## CrMoN₂ (P3̄m1)
PBE results
remark: doubtful
a-axis length: 2.797 Å
unit cell dimension c: 5.399 Å
mass density: 7.990 g cm⁻³
mean NN distance: 2.075 Å
minimum first-shell distance around N: 2.043 Å
longest center-to-vertex distance in the N coordination polyhedron: 2.168 Å

## MoO₆Re (Pmm2)
PBEsol results
a-axis length: 3.767 Å
length of lattice vector b: 7.547 Å
unit cell dimension c: 3.802 Å
mass density: 5.810 g cm⁻³
mean NN distance: 1.847 Å
minimum first-shell distance around Mo: 1.768 Å

## Cd₂HgTe₃ (P3m1)
PBEsol results
a-axis length: 4.600 Å
unit cell dimension c: 11.25 Å
mass density: 6.509 g cm⁻³
mean NN distance: 2.814 Å

## Ni, pressure: 12 GPa
PBEsol results
a-axis length: 3.409 Å
mass density: 9.838 g cm⁻³
mean NN distance: 2.411 Å
minimum first-shell distance around Ni: 2.411 Å
longest center-to-vertex distance in the Ni coordination polyhedron: 2.411 Å
volumetric strain: -4.562 %
experimental value: Ni (Fm-3m) at ambient pressure: a = 3.52 Å; Ni (fcc, Fm-3m) at ambient pressure: density 8.9 g/cm³ (298 K)

## BaHfO₆SrZr (P4/nmm)
PBEsol results
a-axis length: 5.860 Å
unit cell dimension c: 8.286 Å
mass density: 6.895 g cm⁻³
mean NN distance: 2.228 Å
minimum first-shell distance around Zr: 2.052 Å
longest center-to-vertex distance in the Zr coordination polyhedron: 2.111 Å

## CoNiSi₄ (R3̄m), uniaxially strained by +3% along [0001]
PBEsol results
a-axis length: 3.741 Å
unit cell dimension c: 19.03 Å
mass density: 4.966 g cm⁻³
mean NN distance: 2.307 Å
minimum first-shell distance around Ni: 2.326 Å
longest center-to-vertex distance in the Ni coordination polyhedron: 2.387 Å

## LiEr4Fe (F-43m)
PBE results
a-axis length: 13.35 Å

## AlO₄ScZn (R3m), pressure: 4 GPa
PBEsol results
a-axis length: 3.196 Å
unit cell dimension c: 25.11 Å
mass density: 4.517 g cm⁻³
mean NN distance: 1.912 Å
⟨d⟩ from the Zn site to its 4 NNs: 1.956 Å